DFT results

Q: What does r2SCAN+U give for MgInUCl6 (space group P-31c)?
A: The average volume per atom is 31.3 A^3/atom.

Q: What does r2SCAN+rVV10 shifted to the HSE06 gap give for MgWO4 (magnesium tungstate) (space group C2/c)?
A: The direct absorption onset at α = 1 μm⁻¹ is 5.49 eV, the calculated absorption edge offset above Eg is 0.17 eV, the direct absorption onset at α = 10 μm⁻¹ is 5.85 eV, the linear absorption coefficient (direct transitions, 589 nm) is 0.00 per μm and the photovoltaic efficiency limit of a 0.5 μm film from direct optical transitions is 0.0 %.

Q: What does r2SCAN give for Ga2Hf3Nb (space group Cmmm)?
A: The shear modulus μ is 59.7 GPa, the Young's modulus E is 155 GPa, the negative ratio of transverse to axial strain is 0.30, the density ρ is 11.3 g cm⁻³, the hydrostatic bulk modulus is 128 GPa and the universal anisotropy is 0.50.

Q: What does r2SCAN shifted to the HSE06 gap give for Rb2Re3S6 (space group C2/c)?
A: The calculated absorption edge offset above Eg is 0.23 eV, the direct absorption onset at α = 10 μm⁻¹ is 2.76 eV, the linear absorption coefficient (direct transitions, 589 nm) is 0.00 per μm and the photovoltaic efficiency limit of a 0.5 μm film from direct optical transitions is 13.8 %.